Compound & Symmetry & Theory & Result \\
\hline
LiLuO2 & C2/m & r2SCAN meta-GGA & crystal density 7.67 g/cc; ΔE vs. competing phases 35 meV atom⁻¹; cohesive energy per atom 6.04 eV/atom \\
monoclinic Li$_2$NiRhO$_4$ & #10 & r2SCAN meta-GGA & crystal density 5.57 g/cc; ΔE vs. competing phases -11 meV atom⁻¹; cohesive energy per atom 4.58 eV/atom; total DOS at the Fermi energy 0.26 per eV per atom \\